{"compound": "Si", "system": "Bi-C pair (Bi_{Si}–C_{Si}), charge -1, Cs but nearly C3v symmetry, local vibrational mode: the 2nd highest of 2", "method": "RPBE at r²SCAN's lattice", "harmonic frequency calculated in the 64-atom host supercell with one k-point [cm⁻¹]": 687}